DFT results

Crystal; Symmetry; Case; measured; Functional; Remark; Result
Ta2FeIrGeSb; Pmn21; (122) surface, no spin; -; r2SCAN+rVV10; may be polar; surface energy 2.7 J/m²
Ca2Al2Ge2Te; P63/mmc; -; -; r2SCAN; -; "density 3.95 g/cm³; energy above competing phases 30 meV/atom; cohesive energy 3.92 eV/atom"
ZrTi₅N₅; Cm; -; -; r2SCAN; -; "shear modulus 150 GPa; Young's modulus 371 GPa"
Rb3Sr2TaO6; C2/m; -; -; r2SCAN+rVV10; -; magnetic moment 0.0 μB per atom
(110)-oriented LiNiBi surface; F-43m; -; -; r2SCAN; -; adsorption energy of whole H2 in r2SCAN -0.42 eV
Mg8Hg4Ti8O11; R-3m; (0001) surface; -; r2SCAN; -; work function 4.4 eV
CrO(PO₄); P4/n; -; -; r2SCAN; the magnetic order is undecided; "largest atomic moment 0.79 μB; magnetisation 0.14 T; lead of parallel spins over the best other order 0.0 meV per magnetic atom"
Ni9CdInSnN3; Amm2; -; -; r2SCAN; -; magnetic moment 0.0 μB per atom
CsKAgNbS₄; Fdd2; -; -; r2SCAN+rVV10; -; formation energy -1.2 eV per atom
BaPdIn₂; Cmcm; -; -; r2SCAN; -; formation energy -0.7 eV per atom
(001)-oriented Sr₄ThB₁₀C₁₀ surface; P4/m; -; -; r2SCAN; -; adsorption energy of whole CH4 in r2SCAN -0.09 eV
Mg3Zn12GeSe16; I-43m; -; -; r2SCANh; -; volume 24 Å³ per atom
Y₃V₄O₁₂; P2₁; -; -; r2SCAN; -; "density 5.14 g/cm³; energy above competing phases 74 meV/atom; cohesive energy 6.57 eV/atom"
Ba₃PtZrS₆; Cc; -; -; r2SCAN; -; "density 5.09 g/cm³; cohesive energy 5.12 eV/atom"
(100)-oriented LiSrCu surface; C2/m; -; -; r2SCAN; -; work function 2.8 eV
Ba2FeO3I; P4/nmm; -; -; r2SCAN+rVV10; -; volume 20 Å³ per atom
Zr₈O₈TeSe₃S₄; P4mm; -; -; HSE06; -; calculated band gap 1.3 eV
TiPtSi; F-43m; -; -; r2SCAN; -; formation energy -1.1 eV per atom
UCoGeH₂; P6₃/mmc; -; -; PBEsol; the magnetic order is undecided; magnetic moment 0.2 μB per atom
Tl2Ge2O5; C2; carriers: electrons; -; HSE06; -; "electron mass in HSE06, in the lightest direction 0.91 mₑ; electron mass in HSE06, in the heaviest direction 1.78 mₑ; assured density-of-states mass of the electrons in HSE06 1.19 mₑ; complexity factor of the electrons in HSE06 1.1; assured complexity factor of the electrons in HSE06 1.1; least vertical distance from the electrons' band to the next, near its edge, in HSE06 0.87 eV"
Lu₂Ni₂Br; P6₃/mmc; -; -; r2SCAN; -; formation energy -0.8 eV per atom
AgBe6Au11O24; P-1; -; -; r2SCAN+rVV10; -; volume 12 Å³ per atom
WSi2N4; P63/mmc; -; -; r2SCAN; -; bulk modulus 112 GPa
Nb6Ni16Ge3As4; R-3m; interstitial C; -; r2SCAN; -; "binding energy of one added C atom 2.74 eV; volume that one added C atom takes up 1.1 Å³"
Co₃NiPt₅; C2; -; -; r2SCAN; -; magnetic moment 1.0 μB per atom
MgBe₂S₃; Cmc2₁; -; -; HSE06; -; formation energy -1.3 eV per atom
Co₂NiSb₃; P6₃/mcm; -; -; r2SCAN; the magnetic order is undecided; "largest atomic moment 0.32 μB; magnetisation 0.00 T; size of the spin polarisation at Fermi level 0.00 %; lead of parallel spins over the best other order -2 meV per magnetic atom"
(10-10)-oriented Mg₂PdAu₅Zn₂Al₂ surface; P-3m1; -; -; r2SCAN; -; work function 4.1 eV
(010)-oriented ScTi₅N₃ surface; Imma; -; -; r2SCAN; -; surface energy 1.9 J/m²
Ba₃Y₂Zr₂Si₁₆N₂₈; Cmm2; -; -; r2SCAN; -; formation energy -1.4 eV per atom
Sr₃B₂N₄; I4/mmm; -; Sr3B2N4 (α, cubic, Im-3m): density 3.8 g/cm³ (calculated from X-ray cell); r2SCAN; -; "density 3.85 g/cm³; energy above competing phases 150 meV/atom; cohesive energy 5.24 eV/atom"
CsTh₂As₂P; P-3m1; -; -; r2SCAN+rVV10; -; bulk modulus 53 GPa